Simulation summary

## H interstitial close to the Ge(001)/HfO2 interface, d = 2.3 Å into Ge, interface 2, lower Ge (001)/HfO2, q = +1: bonded to 2 Ge, q = -1: bonded to 1 Ge
DFT-HSE06 results
remark: one site in one model; its depth differs with its charge
net spin polarization N↑ − N↓ in charge state -1: 0.00 μB
shortest bond distance from the H atom, to a neighbouring Ge, charge state -1: 1.564 Å
IAO charge of the H atom, charge state -1: -0.13 e

## GaN(0001), with three Cl for every four top Ga atoms, reaction Ga(HCOO)* + Cl* + HCOOH(g) → Ga(HCOO)2* + HCl(g) at a top Ga atom (originally bonded to 3 N and 2 Cl), 1.05 nm² cell
r²SCAN+rVV10 results
remark: not checked against measurements; a state may be metastable; the polar slab has an unscreened field
reaction energy of ligand uptake: 3.14 eV

## substitutionally O-doped InAlP2 (P-4m2, 3.12% of P sites, 6.8×10²⁰ cm⁻³), ordered alloy phase, periodic dopants in the neutral charge state, undoped r2SCAN lattice vectors, spin-orbit effects omitted
DFT-r2SCAN results
remark: not checked against measurements; other states lie between the host-like edges
calculated ΔE_g on doping (host-like band edges): 0.132 eV

## solid Ag2(thd)2(PEt3)2, molecular crystal, sp. gr. P-1, Z(primitive) = 2
rev-vdW-DF2 results
remark: this method missed its lab check on differences between like compounds; melting and decomposition are ignored; this method overstates metal-organics' vapor pressures, on average over tenfold; a very soft mode may overstate the entropy and pressure; this functional's sublimation energies depend on the pseudopotentials
decadic logarithm of the saturation pressure p_sat in Pa at 25 °C: -6.7
decadic logarithm of the saturation pressure p_sat in Pa at 125 °C: -0.2
decadic logarithm of the saturation pressure p_sat in Pa at 175 °C: 1.9
decadic logarithm of the saturation pressure p_sat in Pa at 225 °C: 3.6
sublimation temperature at 1 Torr vapor pressure: 454 K